First-principles data

Calculations on MnAsF8 (Imm2) with r²SCAN+U+rVV10 yield a computed bandgap of 3.03 eV.
Calculations on HgCsSbSe3 (P21/c) with r²SCAN+rVV10 yield a density ρ of 5.87 g/cm^3, a signed distance to the hull of all other phases (positive above) of -9 meV atom⁻¹ and an E_coh per atom of 2.73 eV per atom.
Calculations on Na4NpO5 (I4/m) with r2SCAN meta-GGA yield a bulk elastic modulus of 56 GPa.
Calculations on ScCa2Te3 (P63/mcm) with DFT (PBE) yield a net magnetic moment μ of 0.00 μB/atom.
Calculations on Ga2CuCoSc2 (P21/m) with DFT (PBE) yield a density ρ of 6.01 g/cm^3, a signed distance to the hull of all other phases (positive above) of 3 meV atom⁻¹, an E_coh per atom of 4.19 eV per atom and a DOS(E_F) of 0.65 per eV per atom.
With DFT (PBE), we obtain for InNaS2 (R-3m) a net magnetic moment μ of 0.00 μB/atom.
With r2SCAN meta-GGA, we obtain for Hf3Ba4S10 (I4/mmm) a volume of 26.0 A^3/atom.
Calculations on PaCeRa2O6 (C2/m) with HSE06 hybrid DFT yield a computed bandgap of 2.99 eV.
Calculations on vanadium(IV) oxychloride (VOCl2) (C2/c) with r²SCAN+U+rVV10 yield an E_f of -1.76 eV per atom. Experiment gives VOCl2 (Immm) a formation enthalpy of -703 kJ/mol (298 K).
Calculations on TiKSe2 (R-3m) (double counting: fixed, kelvin: 600) with PBEsol+DMFT at 600 K with a fixed double counting, paramagnetic yield a paramagnetic DMFT band gap of 0.0 eV, a m*/m_band (DMFT) of 1.7, a coefficient of the T-linear electronic heat capacity per formula unit in DMFT of 18.6 mJ/(mol K²), a largest long-time local moment (z component, paramagnetic DMFT) of 0.6 Bohr magnetons and a largest instantaneous local magnetic moment along one axis from DMFT of 1.58 Bohr magnetons.
With diffusion Monte Carlo on cohesion (with LDA's fixed nodes), we obtain for NaSbTeSe (P212121) an atomisation energy per atom calculated with diffusion QMC of 2.73 eV per atom.
With DFT (PBE), we obtain for MnCr3B4 (Pmm2) a net magnetic moment μ of 0.00 μB/atom.
With r2SCAN meta-GGA, we obtain for CoNaSi (P4/nmm) a volume of 17.0 A^3/atom.
Calculations on CuSiO2F2 (P21/m) with r²SCAN+rVV10 yield a volume of 12.4 A^3/atom.
With r2SCAN meta-GGA, we obtain for AlZn2NaS4 (I-4) a net magnetic moment μ of 0.00 μB/atom.
With DFT (PBE), we obtain for cadmium(II) telluride (CdTe) (P6422) a net magnetic moment μ of 0.00 μB/atom.
Calculations on TlPdBr3 (Cmcm) with r²SCAN+rVV10 yield a density ρ of 6.84 g/cm^3, a signed distance to the hull of all other phases (positive above) of 24 meV atom⁻¹ and an E_coh per atom of 2.85 eV per atom.
Calculations on UIrSi3 (I4mm) with DFT (PBE) yield a density ρ of 10.06 g/cm^3, a signed distance to the hull of all other phases (positive above) of 28 meV atom⁻¹, an E_coh per atom of 6.01 eV per atom and a DOS(E_F) of 0.84 per eV per atom.
With r2SCAN meta-GGA, we obtain for Pb2Rh (Fddd) a density ρ of 12.73 g/cm^3, a signed distance to the hull of all other phases (positive above) of 30 meV atom⁻¹, an E_coh per atom of 3.78 eV per atom and a DOS(E_F) of 0.60 per eV per atom.
With r²SCAN+rVV10, we obtain for VNa6I8 (Fm-3m) (remark: the magnetic order is undecided) a net magnetic moment μ of 0.00 μB/atom.
With r²SCAN+rVV10, we obtain for SrCuO2 (P42/mmc) a net magnetic moment μ of 0.00 μB/atom.
Calculations on RaTcI6 (R-3m) with r²SCAN with spin-orbit coupling, self-consistent yield a magnetic anisotropy energy density K calculated self-consistently with r²SCAN of 0.89 MJ/m³ and a self-consistent r2SCAN magnetic anisotropy energy per magnetic atom of 1.770 meV.
With r2SCAN meta-GGA, we obtain for vanadium dichloride (VCl2) (Pbcn) a volume of 20.6 A^3/atom.
With HSE06 hybrid DFT, we obtain for zinc-blende AlAs (F-43m) a computed direct gap E_g^dir of 2.87 eV. As measured, AlAs (F-43m) has a smallest direct gap of 2.95 eV (zincblende, 300 K).
With HSE06 hybrid DFT, we obtain for VTlF6 (R-3m) a computed direct gap E_g^dir of 2.79 eV.
Calculations on KNaZnTe2 (C2/m) with DFT (PBE) yield a net magnetic moment μ of 0.00 μB/atom.
Calculations on AuLi2F5 (P-1) with r2SCAN meta-GGA yield a volume of 13.0 A^3/atom.
Calculations on NbMnCsO4 (I-4) with r²SCAN+U yield a volume of 23.3 A^3/atom.
Calculations on AuTlS2 (P21/c) with r²SCAN+rVV10 yield a bulk elastic modulus of 30 GPa.
With r2SCAN meta-GGA, we obtain for witherite (barium carbonate) (Pnma) a density ρ of 4.30 g/cm^3, a signed distance to the hull of all other phases (positive above) of -391 meV atom⁻¹ and an E_coh per atom of 6.09 eV per atom. Experiment gives it a density of 4.29 g/cm³ (witherite, specific gravity).
With HSE06 hybrid DFT, we obtain for potassium bromate (KBrO3) (R3m) a computed bandgap of 5.00 eV.
With r²SCAN+rVV10, we obtain for brucite (magnesium dihydroxide) (treated as non-magnetic) an E_f of -1.91 eV per atom. Measurements on Mg(OH)2 (brucite, P-3m1) find a formation enthalpy of -924.5 kJ/mol (298 K, calorimetry).